DFT results

| Crystal | Case | Method | Remark | Base-10 log of the elementary-step rate constant, in s⁻¹, from the adsorbed initial state at 100 °C | Base-10 log of the elementary-step rate constant, in s⁻¹, from the adsorbed initial state at 200 °C | Base-10 log of the elementary-step rate constant, in s⁻¹, from the adsorbed initial state at 300 °C | Base-10 log of the elementary-step rate constant, in s⁻¹, from the adsorbed initial state at 400 °C |
|---|---|---|---|---|---|---|---|
| (101) surface of α-cristobalite SiO2 with 4.9 Q³ silanols per nm² | reaction Sn-O-H* + Ti(OMe)4 → Sn-O-Ti(OMe)3* + MeOH (next cycle's ligand exchange; following O-H* + SnCl4 → O-SnCl3* + HCl and then O-SnCl3* + H2O → O-SnCl2(OH)* + HCl and then O-SnCl2(OH)* + H2O → O-SnCl(OH)2* + HCl and then O-SnCl(OH)2* + H2O → O-Sn(OH)3* + HCl; the grafted Sn is bonded to one O and one OH of the surface), periodic cell with a 1.63 nm² cross section | transition-state theory on HSE06-D3(BJ)//r2SCAN+rVV10 | r2SCAN+rVV10 missed its lab check on barriers; a lower path may exist; other bonds change too; the products lie above the transition state; the starting surface has a lower form | 2.2 | 4.3 | 5.7 | 6.7 |